C_Si at the (110) twin boundary of MnP-type NiSi, 0.68 nm² per solute atom by GGA-PBEsol (remark: not checked against measurements; the solute relaxes over 1 Å off that site) → impurity segregation energy at the most favourable site with respect to a substitutional lattice site in bulk NiSi (negative = exothermic) -0.40 eV